r²SCAN+U run on monoclinic Ni2PdF8 (space group C2/m) finished: shear modulus = 33.4 GPa, Young's modulus = 88.7 GPa, Poisson ratio = 0.33, density = 4.90 g/cm³, hydrostatic bulk modulus = 85.2 GPa, universal anisotropy index = 1.4